First-principles data

Compound; Case; Method; Remark; Result
initially bare amorphous InGaZnO4, after replacing 7.7 O per nm² by 2 Cl each; 1.16 nm² cell; r2SCAN+rVV10; "a rebuilt layer, which a real surface needn't reach; one patch of a glass that a learned potential made"; "mean Bader charge before the modification (surface Zn bonded to 2 Cl of the added atoms) 1.29 e; mean Bader charge after the modification (surface Zn bonded to 2 Cl of the added atoms) 1.26 e; mean length of the intact back bonds to O before the modification (surface Zn bonded to 2 Cl of the added atoms) 1.969 Å; mean length of the intact back bonds to O after the modification (surface Zn bonded to 2 Cl of the added atoms) 1.950 Å"
siloxane-bridged α-quartz SiO2(0001) with 4.9 HF/nm² adsorbed on the bare surface; 1.44 nm² cell; r2SCAN+rVV10; a rebuilt layer, which a real surface needn't reach; "mean Bader charge before the modification (surface O bonded to 1 H of the added atoms) -1.67 e; mean Bader charge after the modification (surface O bonded to 1 H of the added atoms) -1.46 e; mean length of the intact back bonds to Si before the modification (surface O bonded to 1 H of the added atoms) 1.612 Å; mean length of the intact back bonds to Si after the modification (surface O bonded to 1 H of the added atoms) 1.623 Å"
a rearranged form of amorphous Si3N4 with NH2 and NH, after adsorbing 6.9 HCl per nm²; 1.16 nm² cell; r2SCAN+rVV10; "a rebuilt layer, which a real surface needn't reach; one patch of a glass that a learned potential made"; "mean Bader charge before the modification (surface Si bonded to 1 Cl of the added atoms) 3.20 e; mean Bader charge after the modification (surface Si bonded to 1 Cl of the added atoms) 3.18 e; mean length of the intact back bonds to N before the modification (surface Si bonded to 1 Cl of the added atoms) 1.720 Å; mean length of the intact back bonds to N after the modification (surface Si bonded to 1 Cl of the added atoms) 1.713 Å"
Ag(100) surface carrying 18.1 adsorbed chlorine atoms per nm², with no termination before adsorption; 1.33 nm² cell; r2SCAN+rVV10; a rebuilt layer, which a real surface needn't reach; "mean Bader charge before the modification (lifted surface Ag bonded to 4 Cl of the added atoms) -0.02 e; mean Bader charge after the modification (lifted surface Ag bonded to 4 Cl of the added atoms) 0.58 e; mean length of the intact back bonds to Ag before the modification (lifted surface Ag bonded to 4 Cl of the added atoms) 2.883 Å; mean length of the intact back bonds to Ag after the modification (lifted surface Ag bonded to 4 Cl of the added atoms) 3.034 Å"
hydroxyl-terminated anatase TiO2(001) (4.7 μ1-OH nm⁻²) after HF adsorption at 3.1 nm⁻²; 1.28 nm² cell; r2SCAN+rVV10; -; "mean Bader charge before the modification (surface O bonded to 1 H of the added atoms) -1.17 e; mean Bader charge after the modification (surface O bonded to 1 H of the added atoms) -1.24 e"
fluorinated α-Al2O3 (0001) surface, bridging F density 15.3 nm⁻², following replacement of 2.9 O nm⁻² at 2 F per O; 1.37 nm² cell; r2SCAN+rVV10; a rebuilt layer, which a real surface needn't reach; "mean Bader charge before the modification (surface Al bonded to 1 F of the added atoms) 2.60 e; mean Bader charge after the modification (surface Al bonded to 1 F of the added atoms) 2.61 e; mean length of the intact back bonds to F, O before the modification (surface Al bonded to 1 F of the added atoms) 1.894 Å; mean length of the intact back bonds to F, O after the modification (surface Al bonded to 1 F of the added atoms) 1.884 Å"
rearranged form of bare β-Ga2O3(010), after replacing 0.7 O per nm² by S; 1.37 nm² cell; r2SCAN+rVV10; -; "mean Bader charge before the modification (surface Ga bonded to 1 S of the added atoms) 1.92 e; mean Bader charge after the modification (surface Ga bonded to 1 S of the added atoms) 1.74 e; mean length of the intact back bonds to O before the modification (surface Ga bonded to 1 S of the added atoms) 1.964 Å; mean length of the intact back bonds to O after the modification (surface Ga bonded to 1 S of the added atoms) 1.965 Å"
AlN(10-10) + 19.4 F/nm² (adsorbed on the bare surface); 0.93 nm² cell; r2SCAN+rVV10; a rebuilt layer, which a real surface needn't reach; "mean Bader charge before the modification (surface Al bonded to 1 F of the added atoms) 2.49 e; mean Bader charge after the modification (surface Al bonded to 1 F of the added atoms) 2.53 e; mean length of the intact back bonds to N before the modification (surface Al bonded to 1 F of the added atoms) 1.868 Å; mean length of the intact back bonds to N after the modification (surface Al bonded to 1 F of the added atoms) 1.878 Å"
Mo(110), with half a layer of O in threefold hollows (2×1), after adsorbing 7.2 F per nm²; 1.12 nm² cell; r2SCAN+rVV10; a rebuilt layer, which a real surface needn't reach; "mean Bader charge before the modification (surface Mo bonded to 1 F of the added atoms) 0.56 e; mean Bader charge after the modification (surface Mo bonded to 1 F of the added atoms) 0.89 e; mean length of the intact back bonds to Mo, O before the modification (surface Mo bonded to 1 F of the added atoms) 2.587 Å; mean length of the intact back bonds to Mo, O after the modification (surface Mo bonded to 1 F of the added atoms) 2.588 Å"
initially bare Al(100), after adsorbing 9.4 F per nm²; 1.27 nm² cell; r2SCAN+rVV10; a rebuilt layer, which a real surface needn't reach; "mean Bader charge before the modification (surface Al bonded to 1 F of the added atoms) 0.00 e; mean Bader charge after the modification (surface Al bonded to 1 F of the added atoms) 0.50 e; mean length of the intact back bonds to Al before the modification (surface Al bonded to 1 F of the added atoms) 2.842 Å; mean length of the intact back bonds to Al after the modification (surface Al bonded to 1 F of the added atoms) 2.837 Å"
HF-treated bixbyite Y2O3(111) (bare before treatment, 1.5 HF/nm² adsorbed); 1.94 nm² cell; r2SCAN+rVV10; -; "mean Bader charge before the modification (surface Y bonded to 1 F of the added atoms) 2.19 e; mean Bader charge after the modification (surface Y bonded to 1 F of the added atoms) 2.25 e; mean length of the intact back bonds to O before the modification (surface Y bonded to 1 F of the added atoms) 2.235 Å; mean length of the intact back bonds to O after the modification (surface Y bonded to 1 F of the added atoms) 2.288 Å"
initially bare Pt(110), after adsorbing 18.4 Cl per nm²; 0.87 nm² cell; r2SCAN+rVV10; "a rebuilt layer, which a real surface needn't reach; its electronic state is in doubt; r2SCAN+rVV10's magnetism here may be an artefact"; "mean Bader charge before the modification (surface Pt bonded to 1 Cl of the added atoms) 0.00 e; mean Bader charge after the modification (surface Pt bonded to 1 Cl of the added atoms) 0.14 e; mean length of the intact back bonds to Pt before the modification (surface Pt bonded to 1 Cl of the added atoms) 2.780 Å; mean length of the intact back bonds to Pt after the modification (surface Pt bonded to 1 Cl of the added atoms) 2.740 Å"
HBr-covered InP(110) (6.1 HBr/nm², initially bare); 1.47 nm² cell; r2SCAN+rVV10; a rebuilt layer, which a real surface needn't reach; "mean Bader charge before the modification (surface P bonded to 1 H of the added atoms) -0.85 e; mean Bader charge after the modification (surface P bonded to 1 H of the added atoms) -0.13 e; mean length of the intact back bonds to In before the modification (surface P bonded to 1 H of the added atoms) 2.534 Å; mean length of the intact back bonds to In after the modification (surface P bonded to 1 H of the added atoms) 2.544 Å"
(10-10) face of wurtzite-phase ZnO, initially adsorbate-free, following hydrogen uptake of 1.5 atoms/nm²; 1.34 nm² cell; r2SCAN+rVV10; -; "mean Bader charge before the modification (surface O bonded to 1 H of the added atoms) -1.24 e; mean Bader charge after the modification (surface O bonded to 1 H of the added atoms) -1.25 e; mean length of the intact back bonds to Zn before the modification (surface O bonded to 1 H of the added atoms) 1.885 Å; mean length of the intact back bonds to Zn after the modification (surface O bonded to 1 H of the added atoms) 2.056 Å"
a rearranged form of hydroxylated hexagonal La2O3(0001), with OH, after adsorbing 6.7 HF per nm²; 1.20 nm² cell; r2SCAN+rVV10; a rebuilt layer, which a real surface needn't reach; "mean Bader charge before the modification (surface La bonded to 1 F of the added atoms) 2.11 e; mean Bader charge after the modification (surface La bonded to 1 F of the added atoms) 2.18 e; mean length of the intact back bonds to O before the modification (surface La bonded to 1 F of the added atoms) 2.459 Å; mean length of the intact back bonds to O after the modification (surface La bonded to 1 F of the added atoms) 2.552 Å"
rearranged F-bearing amorphous HfO2 surface at an adsorbed HF coverage of 3.3 nm⁻²; 1.20 nm² cell; r2SCAN+rVV10; "a rebuilt layer, which a real surface needn't reach; one patch of a glass that a learned potential made"; "mean Bader charge before the modification (surface O bonded to 1 H of the added atoms) -1.36 e; mean Bader charge after the modification (surface O bonded to 1 H of the added atoms) -1.33 e; mean length of the intact back bonds to Hf before the modification (surface O bonded to 1 H of the added atoms) 2.184 Å; mean length of the intact back bonds to Hf after the modification (surface O bonded to 1 H of the added atoms) 2.195 Å"
initially clean (100) surface of MgO after 2.8 O per nm² have each been replaced by 2 F; 1.41 nm² cell; r2SCAN+rVV10; a rebuilt layer, which a real surface needn't reach; "mean Bader charge before the modification (lifted surface Mg bonded to 4 F of the added atoms) 1.74 e; mean Bader charge after the modification (lifted surface Mg bonded to 4 F of the added atoms) 1.80 e"
NiAl(110) + 13.0 Br/nm² (adsorbed on the bare surface); 0.92 nm² cell; r2SCAN+rVV10; a rebuilt layer, which a real surface needn't reach; "mean Bader charge before the modification (surface Al bonded to 1 Br of the added atoms) 1.51 e; mean Bader charge after the modification (surface Al bonded to 1 Br of the added atoms) 1.75 e; mean length of the intact back bonds to Ni before the modification (surface Al bonded to 1 Br of the added atoms) 2.508 Å; mean length of the intact back bonds to Ni after the modification (surface Al bonded to 1 Br of the added atoms) 2.496 Å"
TiN(100) + 2.8 Br/nm² (adsorbed on the bare surface); 0.71 nm² cell; r2SCAN+rVV10; -; "mean Bader charge before the modification (surface Ti bonded to 1 Br of the added atoms) 1.84 e; mean Bader charge after the modification (surface Ti bonded to 1 Br of the added atoms) 1.94 e; mean length of the intact back bonds to N before the modification (surface Ti bonded to 1 Br of the added atoms) 2.092 Å; mean length of the intact back bonds to N after the modification (surface Ti bonded to 1 Br of the added atoms) 2.148 Å"
initially bare Si0.5Ge0.5(100), with buckled dimers (p(2×2)), after adsorbing 4.9 F per nm²; 1.23 nm² cell; r2SCAN+rVV10; "a rebuilt layer, which a real surface needn't reach; one random arrangement of the alloy"; "mean Bader charge before the modification (surface Si bonded to 1 F of the added atoms) -0.15 e; mean Bader charge after the modification (surface Si bonded to 1 F of the added atoms) 0.81 e; mean length of the intact back bonds to Ge, Si before the modification (surface Si bonded to 1 F of the added atoms) 2.370 Å; mean length of the intact back bonds to Ge, Si after the modification (surface Si bonded to 1 F of the added atoms) 2.404 Å"
Ru(0001) surface carrying 7.9 adsorbed hydrogen atoms per nm², with no termination before adsorption; 0.76 nm² cell; r2SCAN+rVV10; -; "mean Bader charge before the modification (surface Ru bonded to 1 H of the added atoms) -0.06 e; mean Bader charge after the modification (surface Ru bonded to 1 H of the added atoms) 0.06 e; mean length of the intact back bonds to Ru before the modification (surface Ru bonded to 1 H of the added atoms) 2.656 Å; mean length of the intact back bonds to Ru after the modification (surface Ru bonded to 1 H of the added atoms) 2.656 Å"
I-exchanged Si(100)-(2×1):H (one H per dimer atom) with 3.4 H per nm² converted to I; 1.18 nm² cell; r2SCAN+rVV10; -; "mean Bader charge before the modification (surface Si bonded to 1 I of the added atoms) 0.68 e; mean Bader charge after the modification (surface Si bonded to 1 I of the added atoms) 0.39 e; mean length of the intact back bonds to Si before the modification (surface Si bonded to 1 I of the added atoms) 2.373 Å; mean length of the intact back bonds to Si after the modification (surface Si bonded to 1 I of the added atoms) 2.373 Å"
initially clean monoclinic ZrO2(-111) with 5.3 O atoms per nm² replaced by S; 1.33 nm² cell; r2SCAN+rVV10; -; "mean Bader charge before the modification (surface Zr bonded to 2 S of the added atoms) 2.65 e; mean Bader charge after the modification (surface Zr bonded to 2 S of the added atoms) 2.51 e; mean length of the intact back bonds to O before the modification (surface Zr bonded to 2 S of the added atoms) 2.158 Å; mean length of the intact back bonds to O after the modification (surface Zr bonded to 2 S of the added atoms) 2.132 Å"
GaN(0001) with a mixed termination of 75% Ga–OH and 25% Ga–H2O, after F replaces 2.9 × 10¹⁴ OH per cm²; 1.05 nm² cell; r2SCAN+rVV10; "the polar slab has an unscreened field; the starting surface has a lower form"; "mean Bader charge before the modification (surface Ga bonded to 1 F of the added atoms) 1.74 e; mean Bader charge after the modification (surface Ga bonded to 1 F of the added atoms) 1.78 e; mean length of the intact back bonds to N before the modification (surface Ga bonded to 1 F of the added atoms) 1.949 Å; mean length of the intact back bonds to N after the modification (surface Ga bonded to 1 F of the added atoms) 1.939 Å"